| formula | space group | method | remark | top optical phonon [cm-1] |
|---|---|---|---|---|
| Sn2Al2Se3S | Fmm2 | PET-OMat-S (machine-learned potential) | without LO-TO splitting | 428 |
| Zn2Ag2Sr | I4/mmm | SevenNet-l3i5 (machine-learned potential) | doubtful: it relaxed to a cell whose proportions differ from the given one's by over 8%; without LO-TO splitting | 163 |